optB88-vdW gives RuAsI (P$\bar{6}$m2) (remark: doubtful: it includes the strain energy of another functional's geometry) an energy of formation of 0.05 eV/atom.
PBE0 predicts that titanium dioxide (P3$_{1}$21) (under uniaxial strain of +0.5% in the [11$\bar{2}$0] direction) has a computed band gap of 5.83 eV. Experiment gives unstrained TiO2 (tetragonal) a band gap of 3.05 eV.